First-principles data

compound	space group	method	remark	MnCoS2–MnCoO2 mixing energy (P-3m1 endmembers as reference) [meV per atom]
Co3 Mn3 O5 S1	P31m, #157	PBEsol	not the ground state; doubtful: the cell and its end members may not have kept one structure	75.51